Simulation summary

Within HSE06, an In vacancy near the interface of Al2O3 on cation-terminated In0.5Ga0.5As(001) (9.3 Å into the In0.5Ga0.5As from interface 2, the lower cation-terminated (001) face of In0.5Ga0.5As against Al2O3, at a site bonded to 4 As) (remark: one site in one model; the defect moves or rebonds away from this site; this method missed its lab check) is found to have a Fermi-contact term A$_{iso}$ for Ga-69, atom of highest spin density, q = 0 of 1327.8 MHz.
a missing nitrogen atom with 2 added hydrogen atoms near the GaN(0001)/Al$_{2}$O$_{3}$ interface (N-face GaN(000$\bar{1}$)/Al$_{2}$O$_{3}$, interface no. 2, 6.2 Å on the GaN side) was studied in HSE06 (remark: one site in one model; this method missed its lab check), where its Fermi-contact term A$_{iso}$ for Ga-69, atom of highest spin density, q = +2 equals 1781.8 MHz.
Within HSE06, a vacancy on an As site with N incorporated, near the interface of Al$_{2}$O$_{3}$ on GaAs(001) with Ga termination (1.7 Å into the GaAs from interface 1, its upper cation-terminated (001) face against Al$_{2}$O$_{3}$) (remark: one site in one model; this method missed its lab check) is found to have a Fermi-contact term A$_{iso}$ for Ga-69, atom of highest spin density, q = -1 of 3817.4 MHz.
Si on Ga's site with added H near the interface of Si3N4 on the polar faces of GaN (Ga-face GaN(0001)/Si$_{3}$N$_{4}$, interface no. 1, 5.9 Å on the GaN side) was studied in HSE06 (remark: one site in one model; the passivant doesn't stay bonded at the defect; this method missed its lab check), where its Fermi-contact term A$_{iso}$ for Ga-69, atom of highest spin density, q = +1 equals 1840.3 MHz.